Computed values

compound  space group  system  theory  remark  result
HfZrS4  C2/m  -  HSE06@PBE  -  computed band gap 1.9 eV
Au  Fm-3m  (001) surface, 12.4 Å film  DFT-PBE  -  density of states within about 0.2 eV of the Fermi level 0.272 states/eV per atom
Al2 Ga1 N3  -  thin (010)-oriented layer, approximately 14 Å thick, {110} in cubic notation, with scandium replacing the outermost aluminum  DFT-PBEsol  -  mean distance to the nearest neighbour 1.916 Å; height between the outermost atoms 12.89 Å; distance from a replaced site to the nearest atom of the rest of the film 1.985 Å
NbWMo2Se8  P-6m2  neutral W-on-Mo antisite, 36-atom cell  r2SCAN+rVV10  -  mean outward shift of the defect site's first shell of neighbours -0.002 Å; largest shift of a host atom 0.005 Å
cubic cobalt monoaluminide  P2_13  neutral cobalt-on-aluminum antisite (Co_Al), supercell of 32 atoms  DFT-PBE  doubtful: the average over energy may be far from the value at the Fermi level itself, and can even change the other way  density of states within about 0.4 eV of the Fermi level 0.870 states/eV per atom
corundum-type diindium trioxide  -  zirconium-for-indium substitution (Zr_In), substitution level 1/12  r2SCAN+rVV10  -  substitution energy -4.0 eV
Hg2SSe  P-4m2  neutral Hg vacancy, 32-atom cell  DFT-r2SCAN  -  mean outward shift of the defect site's first shell of neighbours -0.215 Å; largest shift of a host atom 0.301 Å
211 MAX phase Nb2AlC(10-10)  -  13.5 Å thin film  DFT-PBE  -  work function 4.0 eV
palladium  -  thin (001)-oriented layer, roughly 10 Å in thickness, outermost Pd sites occupied by Co  DFT-PBEsol  -  work function 4.6 eV
hexagonal Si1 Ta2 V3(10-10)  P6_3/mmc  12.7 Å thin film  DFT-PBEsol  -  computed band gap 0.0 eV
trigonal Al2 In1 N6 Sc3  P3m1  -  DFT-HSE06  -  computed widest gap near the Fermi level 2.755 eV; computed gap between filled and empty levels 2.755 eV
rhombohedral As1 Cd1 P1 Ti1  R3m  -  DFT-PBEsol  -  shear modulus (Hill average) 9.26 GPa; Young's modulus (Hill average) 26.46 GPa; elastic constant C11 91.63 GPa; elastic constant C12 69.43 GPa
monoclinic magnesium metasilicate  C2/m  antimony-for-magnesium substitution (Sb_Mg), dopant: Sb, 25%  DFT-PBEsol  -  lattice constant a 12.74 Å; lattice constant b 2.816 Å; lattice constant c 6.201 Å; mean distance from the doped site to its 6 nearest neighbours 2.371 Å; change in volume per atom 13.70 %
rhombohedral Pt3 S5 Se1  R3  -  optB88-vdW  -  computed band gap 0.0 eV
rhombohedral Ag1 F4 Y1  R-3m  calcium-for-yttrium substitution (Ca_Y), substitution level 1/4  DFT-PBE  -  substitution energy 3.1 eV
hexagonal titanium monoarsenide  P6_3/mmc  -  LAK  -  density of states within about 0.4 eV of the Fermi level 0.528 states/eV per atom